Formula & Symmetry & System & Functional & Result \\
\hline
Y2CF & R-3m & - & r²SCAN & density 5.36 g/cm³; energy above competing phases 120 meV/atom; cohesive energy 5.91 eV/atom; states at Fermi level 0.45 per eV per atom \\
cubic Mg$_{2}$PtHg & #225 & (110) slab & r²SCAN & surface energy 0.82 J/m² \\
rhombohedral PbRe$_{2}$O$_{6}$ & #166 & - & r2SCAN+rVV10 & volume 12.8 Å³ per atom \\
KSrBiTeO6 & Pc & - & r²SCAN & shear modulus 54.7 GPa; Young's modulus 143 GPa \\